DFT results

Crystal	Space group	System	Theory	Remark	Result
titanium-doped HfO2 in the polar Pca2_1 phase, Ti on 6.25% of cation sites	-	σ = 0, Hf30Ti2O64 SQS (one configuration), monodomain, direction 1 = longest axis, direction 3 = +P defined from the fluorite structure	r2SCAN+rVV10	-	clamped-ion piezoelectric constant e33 0.64 C/m²; internal-strain part of the piezoelectric constant e33 -2.19 C/m²; clamped-ion elastic constant C33 455 GPa
180° wall with an (010) wall plane in the polar o-phase (Pca2_1) of HfO2	-	tetragonal mode keeps its sign, polar-layer registry maintained, lattice strain of +3% in a and 0% in b, normal to the polar direction	LDA on r2SCAN+rVV10 geometries	not checked against measurements; the step's two ends differ	barrier for the whole wall to move one step (with oxygen staying in its cation tetrahedron) 112.2 mJ/m²
Co3B	Pnma	-	optB88-vdW//rev-vdW-DF2	not checked against measurements; a lower electronic state may exist	formation energy -0.2 eV per atom
a-Al2O3/a-InGaZnO4 stack	-	In atom (bonded to 5 O at 2.02 to 2.32 Å; 2.5 Å into the amorphous InGaZnO4 from the interface) in a stack	HSE06 ΔSCF	atoms' shifts narrowly missed their lab check; one small model of the interface	core-level In 3d binding-energy shift (relative to the mean line inside the amorphous InGaZnO4) -0.53 eV
tungsten substituting for a single rhodium atom 0.8 Å beneath the silicon-terminated (011) surface of RhSi in the MnP structure	-	indices refer to a cell with b < a < c	RPBE on rescaled rev-vdW-DF2 geometries	the same calculation in rev-vdW-DF2 missed its lab check on pure metals	substitution energy (W taken from solid W, Rh returned to solid Rh) 2.88 eV; segregation energy (from the like site 3.3 Å deep, negative if this site is favored) 0.48 eV
WSi2	I4/mmm	In on W's site	PBEsol on r2SCAN geometries	not checked against measurements; may not be converged with the cell's size	solution energy (against bulk In and bulk W) 5.23 eV
free-standing TiO2 in the rutile structure (P42/mnm, (110) slab, thickness = 8 cation layers)	-	no adsorbates	LDA on r2SCAN+rVV10 geometries	not checked against measurements	surface energy (mean of both faces) 0.8 J/m²; magnitude of the difference between its faces' vacuum levels 0.00 eV
amorphous oxide with a metal composition of In:Ga:Zn = 2:1:2	-	O atom (bonded to 2 In, 1 Ga and 1 Zn; 3.47 Å from the defect) at interstitial H (charge -1; as a hydroxyl; nearest metals Ga at 2.3 Å, In at 2.4 Å, In at 2.6 Å, Zn at 2.7 Å and In at 2.9 Å)	LAK on r2SCAN geometries	such values missed their lab check; a learned potential made the glass; metals trap two of the electrons, and in HSE06 such forms are almost never as stable as charge +1	quadrupole coupling C_Q of ¹⁷O -2.88 MHz
OH adlayer on the Cu(111) surface	-	surface cell area 0.9 nm²	optB88-vdW//rev-vdW-DF2	-	mean formation energy per adsorbate (1.1 per nm², against H2O(g) and H2(g)) -0.14 eV; mean formation energy per adsorbate (4.4 per nm², against H2O(g) and H2(g)) -0.07 eV; mean formation energy per adsorbate (6.7 per nm², against H2O(g) and H2(g)) -0.06 eV; mean formation energy per adsorbate (8.9 per nm², against H2O(g) and H2(g)) -0.05 eV; mean formation energy per adsorbate (13.3 per nm², against H2O(g) and H2(g)) 0.22 eV; mean formation energy per adsorbate (14.4 per nm², against H2O(g) and H2(g)) 0.34 eV
electron-induced heterolytic dissociation SiH2(C2H4) → SiH2⁻ + C2H4⁺ in the gas phase	-	-	PBE0-D3(BJ)//ωB97X-D3(BJ)	not checked against measurements	thermochemical threshold energy at 0 K 11.13 eV
C	#227	compressive loading in the [110] direction, uniaxial stress state	HSE06 on r2SCAN geometries	on a coarse k-mesh that may miss the band edges	band gap (at r2SCAN's highest stress) 0.00 eV
zincblende GaAs	#216	Sb_Ga defect, [defect] = 1×10²⁰ cm⁻³, q = +2, ignoring scattering from mobile carriers	r2SCAN + T-matrix and Boltzmann transport	this method missed its lab check on dopants that give free carriers; the defect's scattering is probably a little low; the change in the bonds probably reaches beyond the atoms calculated	mean phonon-defect scattering rate (0.5 THz) 0.012 ns⁻¹; mean phonon-defect scattering rate (1 THz) 0.25 ns⁻¹; mean phonon-defect scattering rate (1.5 THz) 2.0 ns⁻¹; mean phonon-defect scattering rate (2 THz) 18 ns⁻¹; mean phonon-defect scattering rate (3 THz) 22 ns⁻¹; mean phonon-defect scattering rate (4 THz) 9.5 ns⁻¹
acid dissociation [MoO3(C2H3O2)(H2O)]⁻ ⇌ [MoO3(C2H3O2)(OH)]²⁻ + H⁺ in aqueous solution	-	ligand, in any protonation state: acetate	r2SCAN-D4/SMD//B3LYP-D4 with 12 explicit outer waters	the same calculation in ωB97M-V/SMD missed its lab check; the method's mean absolute error on like measurements is 2.6 log units; a species often fell apart among outer waters	pKa at 25 °C 4.5
W	#229	free-standing [110] nanowire (d = 0.6 nm), 8 atoms per period	PBEsol on rescaled r2SCAN geometries	this method missed its lab check on elements' work functions	work function 4.27 eV
formation of Ta(CH3C(CH2)CH3)Br4* and H* from Ta(CH3CH(CH2)CH3)Br4* on the Al-terminated (110) facet of Al3Ta	-	-	rev-vdW-DF2	the barrier may be too low, as DFT didn't follow the whole path	C-H distance in the transition state (breaking bond) 2.02 Å; magnitude of the transition state's imaginary frequency (rigid slab) 130 cm-1; net Bader charge on the adsorbate in the transition state -2.48 e; zero-point correction to the forward barrier -0.29 eV
Al	#225	pair of substitutional copper (replacing aluminum) and interstitial oxygen atoms, 108-atom host supercell, defects separated by 2.17 Å, no host atom adjacent to both, 3 aluminum atoms next to the oxygen	RPBE on rescaled r2SCAN geometries	not checked against measurements; takes r2SCAN's k-mesh correction, which is too large for this functional	binding energy (positive if they attract) -0.248 eV
Sc-substituted wurtzite AlN (41.7% cation-site substitution)	-	zero stress, single Al28Sc20N48 SQS, homogeneous polarization switching via the nonpolar h-BN-like phase	r2SCAN	not checked against measurements; probably an upper bound	switching barrier 53.7 meV per formula unit
wurtzite GaN with 12.5% Mg and 12.5% Si on the cation sublattice	-	zero stress, single Ga36Mg6Si6N48 SQS, homogeneous polarization switching via the nonpolar h-BN-like phase	PBEsol	the same calculation in r2SCAN+rVV10 missed its lab check; real films switch at far lower fields	intrinsic coercive field from the path's steepest slope (forward) 40.4 MV/cm; intrinsic coercive field from the path's steepest slope (backward) 40.6 MV/cm
one K atom on free-standing monolayer h-BN with a single B vacancy	-	at the transition state for passing through	r2SCAN+rVV10	-	deformation energy of the sheet 2.44 eV
YAl3N4	Cm	Ge on Al's site, an ordered alloy, on the 2a site with 4 N neighbours at a mean 1.96 Å	r2SCAN	this charge state isn't settled	Bader charge of the Ge atom (defect charge +1) 1.93 e; Bader charge of the Ge atom (defect charge -1) 0.93 e
an extra Sc atom in amorphous InGaZnO4	-	Fermi level at mid-gap	r2SCAN+rVV10 on r2SCAN geometries	not checked against measurements; a learned potential made the glass	most stable charge state 3 e
uncovered (110) face of molybdenum	-	Si atom (bonded to N and 3 C) of intact adsorbed SiMe3(NEt2), coverage = 0.89/nm2	PBEsol ΔSCF on r2SCAN+rVV10 geometries	its lab check passed, but had no case like this; the hole is probably overscreened in this small cell	core-level Si 2p3/2 binding energy (from the Fermi level, calibrated to one measured line) 101.24 eV
gas-phase DEA reaction BF2I + e⁻ → BFI + F⁻	-	-	CCSD(T)//ωB97X-D3(BJ)	not checked against measurements	thermochemical threshold energy at 0 K 3.75 eV
He–F pair (neutral atoms, isolated)	-	lowest-energy electronic solution found, vs. two non-interacting atoms	scalar-relativistic CCSD(T)	not checked against measurements	interaction energy (0.05 Å apart) 3830.8 eV; interaction energy (0.07 Å apart) 2469.7 eV; interaction energy (0.1 Å apart) 1502.4 eV; interaction energy (0.125 Å apart) 1074.2 eV; interaction energy (0.15 Å apart) 799.4 eV; interaction energy (0.2 Å apart) 473.7 eV
dissociative electron capture by gaseous SnH3(SH) to give SnH2(SH)⁻ and atomic hydrogen	-	-	B2GP-PLYP-D3(BJ)//ωB97X-D3(BJ)	not checked against measurements	thermochemical threshold energy at 0 K 0.75 eV
Al(iPr2AMD)Cl2 adsorbed on CoAl(110) with mixed Al–Co termination	-	iPr-amd: N,N'-diisopropylacetamidinate	rev-vdW-DF2	this method missed its lab check on binding energies; the program warned about an electronic state	harmonic free energy of adsorption at 10 Pa (200 °C) -0.02 eV; harmonic free energy of adsorption at 10 Pa (300 °C) 0.32 eV; harmonic free energy of adsorption at 10 Pa (400 °C) 0.65 eV
PtAl2	#225	CaF2 prototype, tensile axis ∥ [111], all other σ_ij = 0	r2SCAN	-	distance between the Pt-Al neighbours that the load stretches most (at 0% tensile strain) 2.554 Å; distance between the Pt-Al neighbours that the load stretches most (at 1% tensile strain) 2.567 Å; distance between the Pt-Al neighbours that the load stretches most (at 2.5% tensile strain) 2.585 Å; distance between the Pt-Al neighbours that the load stretches most (at 5% tensile strain) 2.620 Å; distance between the Pt-Al neighbours that the load stretches most (at 7.5% tensile strain) 2.657 Å; distance between the Pt-Al neighbours that the load stretches most (at 10% tensile strain) 2.695 Å
aqueous [RhCl2(H2O)4]⁺	-	octahedral, singlet	B3LYP-D4/C-PCM with 12 explicit outer waters	-	mean bond length from Rh to Cl 2.351 Å; mean bond length from Rh to water 2.074 Å; number of hydrogen bonds donated to the outer waters 8; number of hydrogen bonds accepted from the outer waters 5
atomic hydrogen adsorbed as a layer on Al/Ir-terminated IrAl(110)	-	surface cell area 1.02 nm²	RPBE//rev-vdW-DF2	not checked against measurements	mean formation energy per adsorbate (15.6 per nm², against H2(g)) -0.41 eV; mean formation energy per adsorbate (17.6 per nm², against H2(g)) -0.29 eV; mean formation energy per adsorbate (21.5 per nm², against H2(g)) -0.09 eV; mean formation energy per adsorbate (23.5 per nm², against H2(g)) -0.01 eV
amorphous In-Ga-Zn oxide (In:Ga:Zn = 1:1:2)	-	H atom (neighbours Zn at 1.68 Å (which has 3 O), In at 1.88 Å (5 O); nearest O at 2.73 and 2.77 Å) at an O vacancy holding one H (charge 0; as H on metal; the missing O was bonded to 3 In and 1 Zn; nearest metals Zn at 1.9 Å, In at 2.2 Å, In at 2.8 Å, In at 3.4 Å and Zn at 3.8 Å)	HSE06 on r2SCAN geometries	a learned potential made the glass; this form is never the stable one in HSE06	net s spin on the atom (in its PAW sphere) 0.003 electrons
ZnO in the P63mc structure containing 8.8×10²⁰ hydrogen impurities per cubic centimeter on 2.08% of the oxygen lattice positions	-	ordered neutral dopants, r2SCAN lattice parameters of the pristine host, site symmetry 3m, spin-orbit coupling neglected	HSE06 on r2SCAN geometries	not checked against measurements; another form is close in energy, and other methods may prefer it	band velocity relative to the undoped band's (corrected for the array's band folding, at the Fermi surface) 0.92; spectral weight kept by the unfolded band (at the Fermi surface) 91 %; share of the band on H (at the Fermi surface) 0.6 %; share of the band on the replaced atom before doping (at the Fermi surface) 1.1 %
Si0.5Ge0.5(100)-(2×1), with one H on each dimer atom	-	etch step (*Ge)2(*GeH)SiF + HF(g) → (*Ge)2SiF2 + *GeH2 (HF breaking the Si-Ge dimer bond), at a site where one Si atom starts bonded to F at 1.61, Ge at 2.38, Ge at 2.39, Ge at 2.45 Å, 1.22 nm² cell	r2SCAN+rVV10	one random arrangement of the alloy	Si-F distance at the transition state (a bond that the reaction forms) 2.06 Å; Ge-H distance at the transition state (a bond that the reaction forms) 2.08 Å; F-H distance at the transition state (a bond that the reaction breaks) 1.00 Å; Si-Ge distance at the transition state (a bond that the reaction breaks) 2.98 Å; lower bound on the transition state's imaginary frequency 264 cm-1